Simulation summary

Within ωB97M-V//r²SCAN+rVV10, HF on aminated m-HfO2(001) (3.8 bridging NH2 and 3.8 bridging OH per nm²) (coverage 0.95 per nm², reacted: split into F (on Hf) and H (on N), 1 F-H bond opened) (remark: not checked against measurements; the surface is metastable, as it has a lower form; other products may be lower) is found to have an E_ads for reactive adsorption from the gas phase (negative if exothermic) of -2.14 eV.

ClF3 on the bare surface of amorphous InGaZnO4 (coverage 0.86 per nm², reacted: split into F2Cl (on In and O) and F (on Zn), 1 Cl-F bond opened) was studied in r²SCAN+rVV10 (remark: not checked against measurements; one small patch, and a learned potential made the glass; other products may be lower), where its E_ads for reactive adsorption from the gas phase (negative if exothermic) equals -2.86 eV.

AlMe3 adsorbed on bare β-Si3N4(0001) (coverage 0.67 per nm², reacted: split into Al (on N) and 3 × CH3 (on Si), 3 Al-C bonds opened) was studied in RPBE-D3//r²SCAN+rVV10 (remark: not checked against measurements; counts from the monomer, though the vapour can be largely dimers; the surface is metastable, as it has a lower form; other products may be lower), where its E_ads for reactive adsorption from the gas phase (negative if exothermic) equals -7.20 eV.

F2 adsorbed on Si0.5Ge0.5(100)-(2×1), with one Cl on each dimer atom (coverage 0.82 per nm², reacted: split into 2 × F (on Si), 1 F-F bond opened) was studied in rev-vdW-DF2//r²SCAN+rVV10 (remark: not checked against measurements; one random arrangement of the alloy; other products may be lower), where its E_ads for reactive adsorption from the gas phase (negative if exothermic) equals -6.66 eV.